Computed values

## amorphous InGaZnO<sub>4</sub> with a low mass density of 4.75 g cm⁻³, Ga atom (bonded to 4 O at 1.79 to 1.86 Å), non-defective cell, melt-quench realization 7
r²SCAN results
remark: such values missed their lab check; a learned potential made the glass
⁷¹Ga QCC (C_Q): -9.2 MHz
electric field gradient asymmetry parameter: 0.43